P4/mmm MnGa(001) on P4/nmm AgLaOS(001)
functional: r2SCAN+rVV10
shortest interatomic distance across the interface: 2.67 Å

Ta₃Al₂C (100) on top of NdN (100)
functional: r2SCAN+rVV10
shortest interatomic distance across the interface: 1.83 Å
interfacial dipole energy: 1.64 eV

GeSe (100) on top of Si (111)
functional: r2SCAN+rVV10
shortest interatomic distance across the interface: 2.35 Å

Al (100) on top of PdP₂O₆ (210)
functional: r2SCAN+rVV10
shortest interatomic distance across the interface: 1.78 Å
interfacial dipole energy: -3.91 eV